First-principles data

Task: estimate the RPBE//rev-vdW-DF2 result for H* on Si-terminated Mo3Si(110) with O preadsorbed at a coverage of 5.9 nm⁻² (slab area 1.35 × 10⁻¹⁴ cm² per cell) (remark: the same calculation in rev-vdW-DF2 missed its lab check on clean surfaces).
Answer: E_f [reference species: H2(g)] 0.04 eV and adsorption energy penalty vs. the clean surface (positive = weaker binding) -0.03 eV

Q: What does PW6B95-D3(BJ)//ωB97X-D3(BJ) give for the exit-channel complex of the gas-phase Hf(CH3)3F + Al(CH3)3 → Hf(CH3)4 + Al(CH3)2F ligand exchange (in the singlet electronic state) (remark: not checked against measurements)?
A: The H − H(separated reactants) at 298 K is -78.2 kJ/mol.

Q: What does rev-vdW-DF2 give for the band of the Si-O stretch of OH bonded to Si (mixed with the motion of the slab's own bonds; bend of OH bonded to Si; the lower in wavenumber of 2 such; 2 modes per cell) at the reacting site after the step O-Hf(C5H5)2Cl* + H2O → O-Hf(C5H5)2(OH)* + HCl (earlier: HfCp2Cl2 binds at O-H and loses Cl as HCl) on hydroxylated (101) face of α-cristobalite SiO2 with 4.9 OH nm⁻² present as single silanols (computational cell 1.6 nm² in area) (remark: such values missed their lab check in r2SCAN+rVV10; the product may have lower forms)?
A: The intensity-weighted ⟨ν̃_harm⟩ is 879 cm-1.

Q: What does DD-r2SCAN give for Y on Si's site in 4H-SiC (P63mc) (on the quasi-cubic site of Si, net spin 0 μB at charge +1 and 1 μB at charge 0) (remark: the spin is unsure; may be a broken-symmetry spin state; such values missed their lab check)?
A: The reorganisation energy λ for q = +1, starting at the q = 0 equilibrium geometry is 0.43 eV, the Huang–Rhys factor on the q = +1 potential energy surface, starting from the q = 0 structure is 10, the effective vibrational quantum ħΩ at charge +1 along the generalized coordinate Q between charge states +1 and 0 is 35 meV, the reorganisation energy λ for q = 0, starting at the q = +1 equilibrium geometry is 0.43 eV, the Huang–Rhys factor on the q = 0 potential energy surface, starting from the q = +1 structure is 10 and the effective vibrational quantum ħΩ at charge 0 along the generalized coordinate Q between charge states +1 and 0 is 36 meV.

Q: What does r2SCAN+rVV10//rev-vdW-DF2 give for SiH2CH3 adsorbed on Si-terminated TaSi2(10-12) precovered with 3.9 N(CH3)2 per nm² (1.53 nm² cell) (remark: the same calculation in rev-vdW-DF2 missed its lab check on clean surfaces; the surface itself rearranges)?
A: The formation energy relative to CH4(g), SiH4(g) and H2(g) is -0.66 eV and the adsorption energy penalty vs. the clean surface (positive = weaker binding) is 0.24 eV.

Q: What does DFT-r2SCAN give for an ordered substitutional alloy with Cd occupying 1/16 of the Cu sites in Cu (Fm-3m, no. 225) (neutral Im-3m Cu15Cd cell, [110] uniaxial tensile loading, all other stresses relaxed to zero)?
A: The tensile Cauchy stress σ at a strain of 1% is 1.28 GPa, the tensile Cauchy stress σ at a strain of 2.5% is 2.71 GPa, the tensile Cauchy stress σ at a strain of 5% is 4.13 GPa, the tensile Cauchy stress σ at a strain of 6.2% is 4.33 GPa, the tensile Cauchy stress σ at a strain of 7.5% is 4.24 GPa and the tensile Cauchy stress σ at a strain of 10% is 3.42 GPa.

Q: What does ωB97X-D3(BJ) give for gaseous Se(OH)(OtBu)⁺ (doublet, cation of: (tert-butoxo)(hydroxo)selenium)?
A: The vibrational zero-point energy is 3.805 eV.

Task: estimate the DFT-r2SCAN result for an O atom (bonded to 2 In, 1 Ga and 1 Zn; 3.47 Å from the defect) at interstitial H (charge -1; as H on metal; nearest metals Zn at 1.6 Å, Zn at 1.7 Å, Zn at 2.8 Å, Zn at 2.8 Å and Ga at 3.0 Å) in amorphous In-Ga-Zn oxide (In:Ga:Zn = 2:1:3) (remark: such values missed their lab check; a learned potential made the glass; usually not the lowest form at this charge; the sign means little, as η is near 1).
Answer: oxygen-17 quadrupolar coupling C_Q -1.31 MHz and quadrupolar asymmetry parameter ηQ 0.90

Q: What does ωB97X-D3(BJ) give for the gas-phase conversion of ZrF4 to Zr(SiHCl2)F3 via silylation by SiH2Cl2 with release of HF?
A: The internuclear separation of the reacting Zr–F bond in the first reactant is 1.90 angstrom, the MBO of the reacting Zr–F bond in reactant 1 is 0.92, the Hirshfeld atomic charge on zirconium in reactant 1 is 1.06 e, the second reactant's reacting H–Si bond length is 1.47 angstrom and the H-Si Mayer BO (reacting bond, reactant 2) is 0.94.

Q: What does RPBE//rev-vdW-DF2 give for CH3CH2OH* decomposition to CH3CHOH* + H* over Ir(111) in the presence of coadsorbed ethylcyclopentadienyl (EtCp) at 1.9 nm⁻² (slab area 1.61 × 10⁻¹⁴ cm² per cell) (remark: it binds differently on the clean surface; the clean surface's cell may differ in width)?
A: The ΔΔE_TS (covered − clean, each vs. gas phase) is -0.02 eV.

Q: What does HSE06 on r2SCAN geometries give for an O atom (bonded to 2 In and 1 Ga; 3.61 Å from the defect) at an O vacancy (charge 0; the missing O was bonded to 2 In and 2 Ga; nearest metals In at 1.8 Å, Ga at 1.8 Å, In at 2.1 Å, Ga at 2.3 Å and Ga at 3.7 Å) in amorphous oxide of In and Ga in the atomic ratio 2:1 (remark: such values missed their lab check; a learned potential made the glass)?
A: The oxygen-17 quadrupolar coupling C_Q is 4.98 MHz.

Task: estimate the binary-encounter-Bethe (BEB) theory on G0W0 levels//ωB97X-D3(BJ) result for gaseous CoBr(CO)3 (name: bromotricarbonylcobalt) (remark: not checked against measurements; a ground state's spin is unsure).
Answer: maximum of the total ionization cross section σ_ion(E) for electron collisions 16.3 Å² and electron impact energy at maximum σ_ion 92 eV

Task: estimate the PBEsol on HSE06 geometries result for Pt on Ga's site in zinc-blende GaP (F-43m) (charge +1, spin 1, about Cs symmetry, nucleus: P with 1 Pt at 2.34 Å and 3 Ga at 2.38 to 2.39 Å, 2.34 Å from the atom with the most spin) (remark: the ground state is unsure).
Answer: Voronoi spin population of the atom 0.242 electrons

Q: What does LAK ΔSCF on r2SCAN geometries give for a Ga atom (neighbours O at 1.83, 1.83, 1.86 and 1.90 Å; nearest metal Ga at 3.07 Å) in am-Ga2O3 (quenched structure 5, no defects) (remark: not checked against measurements; a learned potential made the glass)?
A: The XPS chemical shift ΔEb of the Ga 2p level relative to its mean in the defect-free film is 0.12 eV.

Q: What does CCSD(T)//ωB97X-D3(BJ) give for the formation of SiH2I and SiCl3I from SiH2I2 and SiCl3 via gas-phase abstraction?
A: The molar reaction enthalpy ΔrH at T = 298 K is -3.2 kJ/mol.

Q: What does ωB97M-V//ωB97X-D3(BJ) give for the gas-phase dissociation Sn(hmds)(OH)⁺ → Sn(hmds)⁺ + OH (hmds: bis(trimethylsilyl)amido) (remark: not checked against measurements)?
A: The ΔE_diss(0 K) is 1.93 eV.

Task: estimate the DFT-r2SCAN result for a Ga atom (neighbours O at 1.85, 1.91, 1.99 and 2.07 Å; nearest metal Ga at 2.63 Å; 1.87 Å from the defect) with the most spin in its sphere at an O vacancy holding one H (charge 0; as H on metal; the missing O was bonded to 3 Ga; nearest metals Ga at 1.6 Å, Ga at 1.9 Å, Ga at 2.3 Å, In at 3.3 Å and In at 3.7 Å) in amorphous oxide of In and Ga in the atomic ratio 1:2 (remark: not checked against measurements; a learned potential made the glass; it may ionize in a larger cell; this method's Ga and In couplings were 30 to 70% too small in two measured radicals; the isotropic part lacks core polarization; this form is never the stable one in HSE06).
Answer: a_iso for ⁶⁹Ga 1811 MHz, smallest-magnitude principal component of the ⁶⁹Ga HFC tensor 1757 MHz, gallium-69 principal hyperfine parameter A of intermediate magnitude 1759 MHz and principal ⁶⁹Ga hyperfine coupling constant of largest magnitude 1917 MHz

Task: estimate the DFT-r2SCAN result for a Si₂Ge≡Ge• centre near the SiO2/relaxed Si0.5Ge0.5(001) interface (0.5 Å into the Si0.5Ge0.5 from interface 2, total charge +1, reaction: Ge-H + H on an anion → bare Ge + H2) (remark: one path at one site in one model; only H's modes are counted; the same calculation in HSE06 missed its lab check).
Answer: ΔZPE of the forward barrier for H -0.139 eV, change in forward barrier height due to zero-point energy, deuterated -0.098 eV, ZPE(transition state) − ZPE(final state) for hydrogen -0.012 eV, zero-point energy correction to the reverse barrier for deuterium -0.008 eV, ZPE correction to the reaction energy (H) -0.127 eV and ΔZPE of reaction for D -0.090 eV

Task: estimate the harmonic transition-state theory on optB88-vdW//rev-vdW-DF2 result for the surface reaction Si3H8* → SiH3SiH2SiH2* + H* over MnP-structured RhSi(011), Si-terminated, axes b < a < c, with a preadsorbed Cl density of 8.8 per nm² (slab area 1.58 × 10⁻¹⁴ cm² per cell) (remark: the same calculation in rev-vdW-DF2 missed its lab check on clean surfaces' barriers; the barrier may be too low, as DFT didn't follow the whole path).
Answer: log10 of the forward rate constant in s⁻¹ at 200 °C 12.6, log10 of the forward rate constant in s⁻¹ at 300 °C 12.7, log10 of the forward rate constant in s⁻¹ at 400 °C 12.7, lg(k_rev/s⁻¹) at 300 °C, site-normalised, unit coverages 2.5 and log10(sr) at 300 °C, with sr the reactive sticking coefficient without blocking by the layer -1.5

Task: estimate the harmonic transition-state theory on RPBE//rev-vdW-DF2 result for the dissociation step CO(a) → C(a) + O(a) on Mo(110) with a pre-existing adlayer of 10.7 F atoms per nm² (slab area 1.12 × 10⁻¹⁴ cm² per cell) (remark: the layer has a lower arrangement that the search missed).
Answer: lg(k_rev/s⁻¹) at 300 °C, site-normalised, unit coverages -12.3

Task: estimate the r2SCAN-D4/SMD//B3LYP-D4 result for HF-induced B–O bond rupture in aqueous solution for the borosilicate glass model B(OH)2-OSi(OH)3 (1 M etchant, 6 more waters treated explicitly, associative channel) (remark: this method missed its lab check).
Answer: product-complex free energy at 25 °C, referenced to the free reactants 9.8 kJ/mol

Task: estimate the r2SCAN molecular dynamics result for a primary knock-on fluorine atom in AlF3 (176-atom α-AlF3 supercell at 0 K, knock-on atom bonded to 2 Al, direction [0.7 0.3 -1 0.95], angle to nearest bond 28°, miss distance 0.8 Å at the F atom 5.0 Å ahead, single MD run after a 42.8 eV kick).
Answer: recoil atom kinetic energy after 30.38 fs 4.90 eV, recoil atom kinetic energy after 45.27 fs 1.86 eV, recoil atom kinetic energy after 67.17 fs 0.09 eV, recoil atom kinetic energy after 103.35 fs 0.56 eV, recoil atom kinetic energy after 150.91 fs 0.08 eV and recoil atom kinetic energy after 227.29 fs 0.26 eV

Q: What does r2SCAN+rVV10 give for a 5-atom Re cluster on bare WC(0001), ending in W (lowest heaped or upright form)?
A: The closest Re···Re contact within the cluster is 2.40 angstrom, the minimum distance to surface W atoms is 2.52 angstrom, the net Bader charge of the cluster is -1.13 e, the net Hirshfeld spin moment of the cluster is 1.0 μB and the cluster–support adhesion energy, E_adh (gas-phase cluster fixed in the adsorbed geometry as reference, positive for binding) is 16.76 eV.

Task: estimate the DFT-r2SCAN result for zirconium diffusing by the vacancy mechanism in TaN (P-62m, no. 189) (Ta-site substitutional–vacancy pair, vacancy also on the Ta site) (remark: this method missed its lab check; may not be converged with the cell's size).
Answer: diffusion activation energy at constant vacancy concentration 3.78 eV

Task: estimate the RPBE result for W diffusion along the Σ7 (21-30)[0001] symmetric tilt grain boundary in hcp Ru (remark: the same calculation in r2SCAN missed its lab check).
Answer: ΔE_seg (reference: most stable solute site in bulk Ru, negative = segregation favored) -0.30 eV

Q: What does transition-state theory on HSE06-D3(BJ)//r2SCAN+rVV10 give for the reaction O-H* + WF6 → O-WF5* + HF (first ligand exchange) on hydroxylated α-Al2O3(0001), with 5.1 terminal OH and 5.1 bridging OH per nm² (simulation box cross-sectional area: 1.37 nm2) (remark: r2SCAN+rVV10 missed its lab check on barriers; a lower path may exist)?
A: The log_10 r for barrier crossing from the gas phase (r in s⁻¹ per unoccupied site, p = 1 Torr, T = 100 °C) is 2.3, the log_10 r for barrier crossing from the gas phase (r in s⁻¹ per unoccupied site, p = 1 Torr, T = 200 °C) is 2.0, the log_10 r for barrier crossing from the gas phase (r in s⁻¹ per unoccupied site, p = 1 Torr, T = 300 °C) is 1.7, the log_10 r for barrier crossing from the gas phase (r in s⁻¹ per unoccupied site, p = 1 Torr, T = 400 °C) is 1.6, the common logarithm of the rate coefficient in s⁻¹ for reaction from the adsorbed state at T = 100 °C is 3.2 and the common logarithm of the rate coefficient in s⁻¹ for reaction from the adsorbed state at T = 200 °C is 5.3.

Task: estimate the PBEsol on HSE06 geometries result for the (W_Hf–Al_Zr) defect complex in HfZrO4 (Pc, no. 7) (polar orthorhombic phase, Hf and Zr in alternate (001) planes, charge -1, spin 1, about C1 symmetry, nucleus: O with 1 W at 2.10 Å, 2 Zr at 2.15 to 2.27 Å and 1 Hf at 2.25 Å, 2.1 Å from the atom with the most spin) (remark: the sign means little, as η is near 1).
Answer: electric quadrupole interaction constant eQV_zz/h of O-17 1.44 MHz

Task: estimate the r2SCAN-D4//ωB97X-D3(BJ) result for the gas-phase abstraction Nb((CH3)3CN)(N(CH3)2)3 + CH3 → Nb((CH3)3CN)(CH3NCH2)(N(CH3)2)2 + CH4 (remark: the same calculation in ωB97M-V missed its lab check on transition metals' reaction enthalpies).
Answer: molar reaction enthalpy ΔrH at T = 298 K -67.5 kJ/mol

Q: What does PBE0-D3(BJ) on r2SCAN+rVV10 geometries give for one Cl2 molecule in GeS2 in non-crystalline form (diffusion bottleneck in a single cell, its center 2.57 Å from the closest atom of the guest-free glass, closest contact d(Cl–S) = 2.83 Å) (remark: not checked against measurements; a learned potential made the glass; for the intact gas, which may also react with the glass)?
A: The permeation energy barrier ΔE_perm (top of the easiest pathway through the glass, with the free gas as zero) is 0.52 eV and the Ea for diffusion (highest transition state on the easiest route through the glass vs. the most stable site) is 1.13 eV.

Task: estimate the DFT-r2SCAN result for Ru_Al in OsAl (Pm-3m, no. 221) (Δμi ≤ 0 and vacancy E_f ≥ 0 as the only bounds on the rich limits, no limits from other compounds) (remark: not checked against measurements).
Answer: defect formation energy of dissolved Ru, Os-rich chemical potentials, bulk Ru reference 0.89 eV and defect formation energy of dissolved Ru, Al-rich chemical potentials, bulk Ru reference 1.77 eV

Task: estimate the PBE0-D3(BJ)//ωB97X-D3(BJ) result for the vapor-phase conversion of TiH3Cl and SiH4 into TiH4 and SiH3Cl by exchange of ligands (remark: not checked against measurements; the saddle lies below the separated products).
Answer: ΔH‡ (298 K, singlet path, vs. separated reactants) 78.2 kJ/mol

Task: estimate the r2SCAN ΔSCF on r2SCAN+rVV10 geometries result for a C atom (in C8H13Pt; bonded to H and 2 C) of reacted Pt(MeCp)Me3 (split into C8H13Pt (on W) and CH3 (on W)) on bare W(110) (coverage 0.88 per nm²) (remark: not checked against measurements; other products may be lower).
Answer: core-level C 1s binding-energy shift (relative to C bonded to H, 2 C and Pt in gaseous Pt(MeCp)Me3, a mean over 2 such atoms, after adding the adsorbate-free surface's work function) -1.71 eV, initial-state part of the C 1s shift (relative to C bonded to H, 2 C and Pt in gaseous Pt(MeCp)Me3, a mean over 2 such atoms, after adding the adsorbate-free surface's work function) 1.31 eV and final-state (screening) part of the C 1s shift (relative to C bonded to H, 2 C and Pt in gaseous Pt(MeCp)Me3, a mean over 2 such atoms, after adding the adsorbate-free surface's work function) -3.02 eV